Q: What does r2SCAN give for orthorhombic intermetallic Gd₃Co (space group Pnma)?
A: The net magnetic moment μ is 0.0 μ_B/atom.

Q: What does r2SCAN+U+rVV10 give for Cs2AgFeCl6 (space group Fm-3m)?
A: The net magnetic moment μ is 0.0 μ_B/atom.

Task: estimate the r2SCAN result for cubic RaEuHfZrO₆ (space group F4̄3m).
Answer: net magnetic moment μ 0.7 μ_B/atom

Task: estimate the r2SCAN result for monoclinic Pu₂MnSi₂ (plutonium manganese silicide) (space group C2/m).
Answer: net magnetic moment μ 1.5 μ_B/atom

Q: What does r2SCAN give for orthorhombic Ag₂Cr₃TaS₈ (silver chromium tantalum sulfide) (space group Pmna)?
A: The net magnetic moment μ is 0.0 μ_B/atom.

Q: What does r2SCAN give for tetragonal intermetallic Ti₃Cu₄ (space group I4/mmm)?
A: The net magnetic moment μ is 0.0 μ_B/atom.

Task: estimate the r2SCAN+rVV10 result for orthorhombic intermetallic Y₅AlBi₂ (space group Pbam).
Answer: net magnetic moment μ 0.3 μ_B/atom

Task: estimate the r2SCAN result for orthorhombic FeOTe (space group Cmmm).
Answer: net magnetic moment μ 0.0 μ_B/atom

Q: What does r2SCAN give for orthorhombic intermetallic Zr₂CoCu (space group Amm2)?
A: The net magnetic moment μ is 0.0 μ_B/atom.

Task: estimate the r2SCAN result for orthorhombic Ti₄BiN (titanium bismuth nitride) (space group Cmcm).
Answer: net magnetic moment μ 0.0 μ_B/atom

Q: What does r2SCAN give for orthorhombic Nb₂O(PO₄)₂ (space group Cmce)?
A: The net magnetic moment μ is 0.0 μ_B/atom.

Q: What does r2SCAN give for monoclinic Na₃Mg₂RuO₆ (sodium magnesium ruthenium oxide) (space group C2/m)?
A: The net magnetic moment μ is 0.0 μ_B/atom.

Task: estimate the r2SCAN result for tetragonal V₅As₄ (vanadium arsenide) (space group I4/m).
Answer: net magnetic moment μ 0.0 μ_B/atom

Task: estimate the r2SCAN result for tetragonal Sr₂GdCu₂IrO₈ (space group P4/mmm).
Answer: net magnetic moment μ 0.0 μ_B/atom

Task: estimate the r2SCAN+rVV10 result for triclinic C₁₂H₈N₂O₉P₂VZn₂ (space group P1̄).
Answer: net magnetic moment μ 0.0 μ_B/atom

Task: estimate the r2SCAN+U result for monoclinic AgMnF₅ (silver manganese fluoride) (space group C2/c).
Answer: net magnetic moment μ 0.4 μ_B/atom

Task: estimate the r2SCAN result for Y2Fe4RhB4 (space group Fmmm).
Answer: net magnetic moment μ 0.0 μ_B/atom

Task: estimate the r2SCAN+U+rVV10 result for monoclinic CdCo₂Br₆ (cadmium cobalt bromide) (space group C2/m).
Answer: net magnetic moment μ 0.0 μ_B/atom

Q: What does r2SCAN give for monoclinic MnTi₄S₈ (manganese titanium sulfide) (space group C2/m)?
A: The net magnetic moment μ is 0.1 μ_B/atom.

Task: estimate the r2SCAN+U result for monoclinic SrCu₂(TeO₃)₂Cl₂ (space group P2₁).
Answer: net magnetic moment μ 0.0 μ_B/atom

Q: What does r2SCAN+rVV10 give for monoclinic intermetallic SrCaNi (space group P2₁/m)?
A: The net magnetic moment μ is 0.0 μ_B/atom.

Task: estimate the r2SCAN result for orthorhombic Ba₆Si₂Sb (space group Immm).
Answer: net magnetic moment μ 0.1 μ_B/atom

Task: estimate the r2SCAN result for tetragonal CeZnAsO (space group P4/nmm).
Answer: net magnetic moment μ 0.2 μ_B/atom

Task: estimate the r2SCAN result for triclinic Sr₄BiPt₄O₁₁ (strontium bismuth platinum oxide) (space group P1̄).
Answer: net magnetic moment μ 0.0 μ_B/atom

Q: What does r2SCAN give for cubic NaLi₄Zn₃F₁₂ (sodium lithium zinc fluoride) (space group Im3̄)?
A: The net magnetic moment μ is 0.1 μ_B/atom.

Task: estimate the r2SCAN result for tetragonal intermetallic MnFe₂Co₃ (space group P4/mmm).
Answer: net magnetic moment μ 2.3 μ_B/atom

Task: estimate the r2SCAN+U result for monoclinic Ba₂AcPuO₆ (barium actinium plutonium oxide) (space group P2₁/c).
Answer: net magnetic moment μ 0.0 μ_B/atom

Task: estimate the r2SCAN result for monoclinic Li₂Ag₃OsO₆ (lithium silver osmium oxide) (space group C2/m).
Answer: net magnetic moment μ 0.0 μ_B/atom

Task: estimate the r2SCAN+U result for tetragonal CuZnNiF₆ (copper zinc nickel fluoride) (space group P4₂nm).
Answer: net magnetic moment μ 0.1 μ_B/atom

Task: estimate the r2SCAN+U result for TlCrMo2O8 (space group P-3m1).
Answer: net magnetic moment μ 0.0 μ_B/atom

Task: estimate the r2SCAN result for tetragonal ordered Zr₀.₅Ti₀.₅Cu (space group P4/mmm).
Answer: net magnetic moment μ 0.4 μ_B/atom

Task: estimate the r2SCAN result for V2Sn (space group I4/mmm).
Answer: net magnetic moment μ 0.0 μ_B/atom